First-principles data

## reaction RhCl3* + Si* → RhCl2* + SiCl* on Si-terminated MnP-type RhSi(011) (axes b < a < c)
harmonic transition-state theory on r2SCAN+rVV10//rev-vdW-DF2 results
remark: the same calculation in rev-vdW-DF2 missed its lab check on barriers; the saddle has no imaginary mode on a rigid slab; the barrier may be too low, as DFT didn't follow the whole path
log10 of the forward rate constant in s⁻¹ (200 °C, per site at unit coverages): 9.8
log10 of the forward rate constant in s⁻¹ (300 °C, per site at unit coverages): 10.3
log10 of the forward rate constant in s⁻¹ (400 °C, per site at unit coverages): 10.6
log10 of the backward rate constant in s⁻¹ (300 °C, per site at unit coverages): 5.4

## H-transfer step from adsorbed CH2C(C)C to the Ni(111) surface, CH2C(C)C* → CHC(C)C* + H*
harmonic transition-state theory on r2SCAN+rVV10//rev-vdW-DF2 results
remark: the same calculation in rev-vdW-DF2 missed its lab check on barriers
log10 of the forward rate constant in s⁻¹ (200 °C): 3.9
log10 of the forward rate constant in s⁻¹ (300 °C): 5.4
log10 of the forward rate constant in s⁻¹ (400 °C): 6.5
log10 of the backward rate constant in s⁻¹ (300 °C, per site at unit coverages): 8.5